Calculated properties

| Crystal | Symmetry | Case | Method | Remark | Result |
|---|---|---|---|---|---|
| ordered Hf0.5Ti0.5O2 | I-4m2, no. 119 | +0.5% (110) biaxial strain | LDA | - | electron band mass 0.73 m_e |
| SrGa2 | P6/mmm | - | PW91 | - | K0 40 GPa |
| TiTa2Nb2Ru5 intermetallic | P4/mmm, no. 123 | - | r²SCAN | - | a-axis lattice constant 3.063 Å; unit-cell parameter c 16.59 Å; mass per unit volume 11.74 g/cm3; avg. NN distance rNN 2.690 Å; smallest first-neighbour distance of tantalum 2.664 Å; largest Ta–ligand distance in the first coordination shell 3.386 Å |
| lithium iron oxide Li2FeO3 | Cmc21, no. 36 | - | PBEsol | - | E_f -1.65 eV per atom |
| FeAs2 (iron diarsenide) | Pnnm, no. 58 | lattice fixed to that of RuAs2 | HSE06 | doubtful: the step to a band edge, which was taken from another method's bands, may not hold here | calculated lowest direct bandgap 1.363 eV |
| TaNbCN | P4/mmm | +4.5% uniaxial strain along [001] | r²SCAN | - | volume 11.3 Å³ per atom |
| ordered Hf0.75Zr0.25S2 | C2/m, no. 12 | - | GLLB-SC | - | hole effective mass mh* harmonically averaged over directions 0.724 m_e |
| Zn3Bi2 intermetallic | Pn-3m, no. 224 | - | PET-OMAD-S (machine-learned potential) | - | lowest optical phonon frequency at Γ (imaginary shown as negative) -43.16 cm⁻¹ |